Na4LiF5 (R-3m) / GGA-PBEsol / volume per atom 11.5 Å³/atom
Ba3P (P6_3/mcm, no. 193) / r2SCAN+SOC / volume per atom 59.0 Å³/atom
Pb2SbTaO6 (Amm2, no. 38) / AM05 / volume per atom 16.1 Å³/atom
B4Al4NP7 (Cm, no. 8) / GGA-PBE / volume per atom 14.9 Å³/atom